Calculated properties

Q: What does scalar-relativistic LDA give for a two-atom system of uncharged N and Si in free space (lowest electronic state found, spin-unrestricted) (remark: unlike r2SCAN's)?
A: The N↑ − N↓ at 0.1 Å separation is 1.